Computed values

Compound; System; Method; Remark; Energy of the transition state less that on the clean surface, both relative to the gas [eV]
C2H2* → 2 CH* step on Rh(111) bearing an adlayer of 3.0 CHC/nm²; slab area 1.01 × 10⁻¹⁴ cm² per cell; optB88-vdW//rev-vdW-DF2; "the same calculation in rev-vdW-DF2 missed its lab check on clean surfaces' barriers; the clean surface's value is doubtful"; 0.37
the reaction MoH2Cp2* → MoH2(cyclo[CCHCHCHCH])(Cp)* + H* on Mo(110) precovered with 11.4 O per nm²; 1.75 nm² cell; optB88-vdW//rev-vdW-DF2; "the same calculation in rev-vdW-DF2 missed its lab check on clean surfaces' barriers; the layer has a lower arrangement that the search missed; the barrier may be far too high, as the path may not begin at the reactant's lowest pose; the layer rearranges into a higher form than its reference, and a lower one may exist; it binds differently on the clean surface"; 2.73
OH* → H* + O* on O-precovered Ru(10-15) (8.9 O atoms/nm²); slab area 1.35 × 10⁻¹⁴ cm² per cell; rev-vdW-DF2; "this method missed its lab check on clean surfaces' barriers; the barrier may be too high, as the path starts above the reactants' lowest state; the layer rearranges into a higher form than its reference, and a lower one may exist; the search may have missed a lower arrangement of the layer"; 1.15